Sr2Zn3Ga4Ge (P-4m2), neutral Ge-on-Zn antisite (5-fold site), 30-atom cell / HISS / density of states N(E) averaged over approximately EF ± 0.4 eV: 0.251 states/eV per atom
Cs₂AcYS₄ (cesium actinium yttrium sulfide) (P2/m, no. 10), As_S center (next to 2 Ac and 1 Y), 1 in 16 / PBEsol / total magnetic moment per cell: 1 μ_B / highest spin magnetic moment among all atomic sites: 0.504 μ_B
La₃Ni₃Ge₂ (lanthanum nickel germanide) (Cmcm, no. 63), (010) facet, 10.3 Å film / BEEF-vdW / WF: 2.6 eV
intermetallic CoPt₂(110) (I4/mmm, no. 139), 9.6 Å film / r2SCAN / surface formation energy: 2.2 J/m2
RhAuCuZn (F-43m), (110) surface, 4.3 Å film / HSE06 / WF: 4.7 eV
Au₃InSb₂ (gold indium antimonide) (I4/mmm, no. 139) / r2SCAN+SOC (remark: doubtful: it includes the strain energy of another functional's geometry) / ΔEf: -0.1 eV per atom
intermetallic CoAg₂Cu (R3m, no. 160) / PET-OMat-S (machine-learned potential) (remark: without LO-TO splitting) / highest-frequency Γ mode without LO–TO splitting: 238 cm⁻¹
intermetallic VMo₈(100) (I4/mmm, no. 139), 9.3 Å film / HSE06 / calculated band-gap energy: 0.0 eV
Cd3Zn4Te7 (P1), Bi substituting for Cd (site 2 of 3), 1 in 6 / r2SCAN / calculated largest Eg near the Fermi energy: 0.755 eV / calculated energy separation between the highest filled and lowest empty states: 0.000 eV
ZrTi₂SiO₈ (Cmmm, no. 65), neutral V_O center (next to 1 Si and 2 Ti), 48-atom cell / EV93 (remark: doubtful: the moment doesn't fit the electron count, so bands are partly filled on this k-mesh) / total magnetic moment per cell: 1.069 μ_B / highest spin magnetic moment among all atomic sites: 0.252 μ_B
Cd₂STe(112̄0) (R3m, no. 160), 8.7 Å film / r2SCAN / mean nearest-neighbour distance: 2.576 Å / slab thickness between the outermost nuclei: 7.589 Å / shortest interatomic contact: 2.484 Å
intermetallic Pd₈AgGa₂(110) (C2/m, no. 12), 11.4 Å film / r2SCAN+SOC (remark: doubtful: it includes the strain energy of another functional's geometry) / surface formation energy: 1.6 J/m2
Cu₈P (copper phosphide) (I4/mmm, no. 139), (100) facet, 7.6 Å film / PBEsol / WF: 4.5 eV
intermetallic TaW₂Mo (F4̄3m, no. 216) / PET-OMat-S (machine-learned potential) / polycrystalline P-wave velocity: 4.963 km/s / transverse sound velocity vt of the polycrystalline aggregate: 2.547 km/s / Debye temperature derived from elastic moduli: 333.9 K
intermetallic Nb₂Pd(100) (I4/mcm, no. 140), 12.6 Å film / BEEF-vdW / density of states N(E) averaged over approximately EF ± 0.2 eV: 1.117 states/eV per atom
ZrTiAu6 (C2/m), neutral Au vacancy (next to 8 Au, 3 Ti and 1 Zr), 32-atom cell, from the pure elements / r2SCAN / E_form: 1.2 eV
intermetallic BaCa₂Mg₉ (R3̄m, no. 166), Ti_Ca center, 25% Ti / LDA / density of states N(E) averaged over approximately EF ± 0.4 eV: 0.732 states/eV per atom / spin polarisation near the Fermi level: 10.85 % / total magnetic moment per cell: 2.658 μ_B / highest spin magnetic moment among all atomic sites: 1.922 μ_B
intermetallic MgTaPt₂, slab model of the (110) surface, about 12 Å thick, with Zn for the outermost Mg / HSE06 / WF: 4.7 eV
HfS₃ (hafnium sulfide) (P2₁/m, no. 11), Te_Hf center, 12.5% Te / HSE06+D3 / cell parameter a: 5.103 Å / b: 3.630 Å / c-axis length: 9.168 Å / lattice volume change on a per-atom basis: 2.624 %
μ-phase Ta₆Ni₇(101̄1), 4.1 Å film / HISS / density of states N(E) averaged over approximately EF ± 0.2 eV: 0.739 states/eV per atom
intermetallic NbPd₁₄Au (P4/mmm, no. 123) / MS1 / density of states N(E) averaged over approximately EF ± 0.4 eV: 1.075 states/eV per atom
intermetallic PdNi₂Zn₃(110) (P4/mmm, no. 123), 3.9 Å film / HSE06 (remark: doubtful: it includes the strain energy of another functional's geometry) / surface formation energy: 1.5 J/m2
intermetallic Ta₃Al (Cmcm, no. 63) / HISS+SOC / calculated band-gap energy: 0.0 eV; vs observed: Ta3Al (phase not stated): band gap 0 eV (metallic, no gap)
YSc₂Sb₃ (yttrium scandium antimonide) (I4/mmm, no. 139), (100) facet, 8.4 Å film / PBEsol / WF: 4.1 eV